Crystal, System, Theory, Remark, Quadrupole coupling C_Q of ¹⁷O [MHz]
"a-InGaZnO4 (low density, 4.75 g/cc)", "O atom (bonded to 2 In, 1 Ga and 1 Zn at 1.87 to 2.30 Å), sample 2, generated by quenching, no defect introduced", HSE06 on r2SCAN geometries, such values missed their lab check; a learned potential made the glass, -2.40